Calculated properties

compound  symmetry  case  method  remark  result
wurtzite AlN  P63mc  O on N's site next to S on N's site, in its lowest form at each charge  r2SCAN  the pair may not be bound; not checked against measurements  relaxation volume (charge +2, Fermi level at the valence band top) 12.0 Å³; relaxation volume (charge +2, Fermi level at the conduction band bottom) 25.5 Å³; slope of the formation energy with tensile biaxial strain in the (001) plane (charge +2, Fermi level at the valence band top) -70 meV/%; slope of the formation energy with tensile strain under uniaxial stress along [100] (charge +2, Fermi level at the valence band top) -25 meV/%
ordered Hf0.5Zr0.5O2  Pc  N-N pair (NO–NO), polar orthorhombic phase, Hf and Zr in alternate (001) planes, charge +1, spin 1/2, on the O site with 1 Hf and 2 Zr at a mean 2.11 Å and the O site with 1 Hf and 2 Zr at a mean 2.11 Å, about C1 symmetry, nucleus: Zr with 5 O at 2.05 to 2.22 Å and 2 N at 2.06 to 2.20 Å, 2.06 Å from the atom with the most spin  r2SCAN on HSE06 geometries  -  quadrupole coupling eQVzz/h of ⁹¹Zr 53.4 MHz; net spin on the atom (in its Voronoi cell) -0.002 electrons